Calculated properties

zinc-blende InP (space group F-43m), interstitial Mo, with the pure elements as reservoirs by r2SCAN+rVV10 with HSE06 band edges (remark: a lower state may be missing; not checked against measurements) => E_form (EF at midgap) 3.29 eV, most stable charge state with the Fermi level at midgap 1 e